LAK on r2SCAN geometries predicts that an O atom (bonded to 2 In and 2 Zn; 3.25 Å from the defect) at an O vacancy (charge 0; the missing O was bonded to 3 In and 1 Ga; nearest metals In at 1.5 Å, Ga at 1.8 Å, In at 2.3 Å, In at 2.4 Å and Zn at 3.0 Å) in amorphous InGaZnO_x (In/Ga/Zn molar ratio 3/1/2) (remark: such values missed their lab check; a learned potential made the glass; it may ionize in a larger cell) has a quadrupole coupling C_Q of ¹⁷O of 1.43 MHz. ωB97X-D3(BJ) predicts that the transition state of the gas-phase ligand exchange TiCpCl3 + Al(CH3)3 → Ti(CH3)Cl3 + Al(CH3)2Cp (step 2 of 2 along the singlet reaction coordinate) has a Ti-C distance (bond that the reaction breaks) of 3.81 Å, a Ti-C Mayer bond order (bond that the reaction breaks) of 0.02, a Al-C distance (bond that the reaction breaks) of 2.54 Å, a Al-C Mayer bond order (bond that the reaction breaks) of 0.28, a Ti-C distance (bond that the reaction forms) of 2.03 Å and a Ti-C Mayer bond order (bond that the reaction forms) of 1.09. r2SCAN on HSE06 geometries predicts that As on N's site next to P on N's site in wurtzite GaN (P63mc) (charge +1, spin 1/2, about C1 symmetry, nucleus: Ga with 3 N at 1.92 to 1.93 Å and 1 As at 2.29 Å, 2.29 Å from the atom with the most spin, the lower in isotropic coupling's size of 2 such) has a quadrupole coupling eQVzz/h of ⁶⁹Ga of 18.0 MHz and a net spin on the atom (in its Voronoi cell) of 0.000 electrons. r²SCAN gives an In atom (neighbours O at 2.07, 2.11, 2.15, 2.15 and 2.16 Å; nearest metal Ga at 3.03 Å; 2.21 Å from the defect) at an O vacancy (charge +2; the missing O was bonded to 4 In; nearest metals In at 2.2 Å, In at 2.4 Å, In at 2.6 Å, In at 2.7 Å and In at 3.5 Å) in In-Ga-O in the amorphous phase (In:Ga at. ratio 2:1) (remark: not checked against measurements; a learned potential made the glass; without the cell's charged background, about 0.2 eV higher per unit of positive charge; with the core hole its sign may differ) an initial-state In 1s binding-energy shift (relative to its element's mean in the defect-free film) of 0.21 eV and an initial-state In 1s binding-energy shift (relative to the same atom without the defect) of 0.64 eV. r2SCAN+rVV10 predicts that the band of the antisymmetric Mo-C stretch of C bonded to three Mo, O and W (the 3rd highest in wavenumber of 3 such; one mode per cell) at the reacting site after the step W(CO)6 → W(CO)5* + CO* on uncovered (110) face of molybdenum (slab model with a cell area of 1.1 nm²) (remark: not checked against measurements; the product may have lower forms) has an infrared intensity (per cell, field normal to the surface) of 0.2 km/mol. r2SCAN+rVV10//rev-vdW-DF2 predicts that the reaction Si₂Cl₆* → SiCl₂SiCl₃* + Cl* on Si-terminated Mo₃Si(110) precovered with 3.0 PF₃ per nm² (periodic surface cell of 1.35 square nanometres) (remark: the same calculation in rev-vdW-DF2 missed its lab check on clean surfaces' barriers; the layer rearranges into a higher form than its reference, and a lower one may exist; any barrier to entering the layer is left out) has an energy of the transition state relative to the gas-phase reactant of -0.22 eV. HSE gives P_Si in sinoite (Si₂N₂O) (M_tot = 1 μ_B at q = -2, M_tot = 0 μ_B at q = -3, metastable state at q = -2) (remark: it has rearranged away from the named sites; one charge is never the lowest (negative U); such values missed their lab check) an emission width at 0 K (hole capture at charge -3) of 0.58 eV. r2SCAN+rVV10 gives initially bare Ge(100), with buckled dimers (p(2×2)), after adsorbing 0.8 S per nm² (1.28 nm² cell) a mean Bader charge (added S bonded to 2 Ge) of -0.73 e and a mean S-Ge bond length (added S bonded to 2 Ge) of 2.272 Å. r2SCAN on HSE06 geometries predicts that Co_Sn in cassiterite (SnO₂) (charge +1, spin 1, about C2v symmetry, nucleus: O with 1 Co at 1.99 Å and 2 Sn at 2.28 Å, 1.99 Å from the atom with the most spin) (remark: the ground state is unsure) has a quadrupole coupling eQVzz/h of ¹⁷O of -6.03 MHz and a net spin on the atom (in its Voronoi cell) of 0.629 electrons. rev-vdW-DF2 gives the band of the O-H stretch of hydrogen-bonded OH bonded to Ga and In (one mode per cell) at the reacting site after the step O-H* + AlMe3 → O-AlMe2* + CH4 on amorphous InGaZnO4 with 6.9 OH per nm² (1.2 nm² cell) (remark: one small patch, and a learned potential made the glass; the product may have lower forms) a mean length of the stretching bonds of 0.992 Å. harmonic transition-state theory on rev-vdW-DF2 gives the reaction Ir(CH2CHCH2)3* + O* → Ir(CH2CHCH2)2(CH2CHCH)* + OH* on Ir(111) precovered with 7.4 O per nm² (1.61 nm² cell) (remark: this method missed its lab check on clean surfaces' barriers; the barrier may be far too high, as the path may not begin at the reactant's lowest pose; may be too fast, as any rise to the separated fragments isn't counted) a log10 of the forward rate constant in s⁻¹ (200 °C, per site at unit coverages) of -0.2, a log10 of the forward rate constant in s⁻¹ (300 °C, per site at unit coverages) of 2.1 and a log10 of the forward rate constant in s⁻¹ (400 °C, per site at unit coverages) of 3.7. HSE06 on r2SCAN geometries predicts that a Zn atom (bonded to 5 O; to 4 O without the defect; 2.53 Å from the defect) at interstitial H (charge -1; as a hydroxyl; nearest metals Zn at 2.5 Å, In at 2.6 Å, In at 2.6 Å, In at 2.7 Å and In at 3.1 Å) in amorphous In-Zn oxide (In:Zn = 5:1) (remark: such values missed their lab check; a learned potential made the glass; it may ionize in a larger cell; metals trap two of the electrons, and in HSE06 such forms are almost never as stable as charge +1; includes a lasting rearrangement of the glass) has a quadrupole coupling C_Q of ⁶⁷Zn of 8.1 MHz.